Computed values

| compound | system | functional | remark | result |
|---|---|---|---|---|
| baddeleyite (ZrO2) | substitutional niobium on the zirconium site (Nb_Zr) | DD-RSH-CAM | this method missed its lab check | highest thermodynamically stable charge state 1 e; lowest stable net charge -1 e |
| hydroxylated (0001) face of α-phase Al2O3 carrying 15.3 × 10¹⁴ bridging OH/cm² | etch step *Al + *OH + HF(g) → *Al-F + H2O(g) (HF turning OH into H2O), surface unit cell of 1.37 nm² | rev-vdW-DF2//r2SCAN+rVV10 | not checked against measurements | adsorption energy of the unreacted molecule (negative = exothermic) -0.90 eV; overall reaction energy, separated reactants to separated products -0.64 eV; overall reaction energy at the most favorable site found, separated reactants to separated products -0.70 eV; energy of the adsorbed products relative to the separated reactants, before desorption -1.17 eV; E_des of the gaseous product 0.53 eV |
| MoCl5 on hydroxylated wurtzite ZnO (10-10) with 3.0 on-top OH, 3.0 bridging OH and 3.0 co-adsorbed H2O molecules per nm² | molecular adsorption, coverage 0.75 nm⁻² | ωB97M-V//r2SCAN+rVV10 | not checked against measurements; at best metastable, as a reacted form is lower in r2SCAN+rVV10; a bond of the surface opens | adsorbate binding energy E_b (more negative = stronger binding) -3.15 eV |
| amorphous In-Ga-Zn oxide (In:Ga:Zn = 1:3:2) | O atom (bonded to 1 In, 1 Ga and 1 Zn at 1.80 to 2.11 Å), defect-free, quenched sample 3 | HSE06 on r2SCAN geometries | such values missed their lab check; a learned potential made the glass | electric quadrupole coupling constant C_Q of the O-17 nucleus 5.37 MHz |
| the gas-phase oxidative addition Ru(PhEt) + CH3OH → RuH(CH3O)(PhEt) | PhEt: ethylbenzene | PW6B95-D3(BJ)//ωB97X-D3(BJ) (ωB97X-V for some structures) | the same calculation in ωB97M-V missed its lab check on activation energies | enthalpy of activation at 298 K (singlet pathway, from separated reactants) -5.4 kJ mol⁻¹ |
| Pca2_1 HfO2 (011) slab in vacuum (8 cation layers) | 1×2 slab, polar c axis, 3 added F⁻ at the positive face and as many F on O sites at the negative face per 74 Å² cell | r2SCAN+rVV10 | not checked against measurements; it may have no barrier to the lower form; only metastable | average metal–oxygen bond distance for O bonded to 3 cations at the positively poled surface 2.10 angstrom; average Bader charge of 3-fold coordinated O on the positive polar surface -1.28 e |
| the reactant complex of the gas-phase oxidative addition Ru(C2H5)Cp(CO) + HCl → RuH(C2H5)CpCl(CO) | singlet | ωB97X-D3(BJ) | - | S_rel (298 K, 1 bar, separated reactants as zero) -132.4 J/(mol K); total Hirshfeld charge of the reactant 1 fragment 0.08 e |
| reaction Al(CH3CH(CH2)CH3)(iPr-amd)* → Al(iPr-amd)* + CH3CH(CH2)CH3* on Al-terminated θ-CuAl2(001) | iPr-amd: N,N'-diisopropylacetamidinate | RPBE//rev-vdW-DF2 | the saddle has no imaginary mode on a rigid slab | activation energy (E_a) relative to the adsorbed reactant state 0.91 eV |